compound  symmetry  method  energy of mixing from LiTaO3 and NaTaO3 in the R-3c structure [meV/atom]
ordered Na₀.₅Li₀.₅TaO₃  #155  GGA-PBEsol  18.61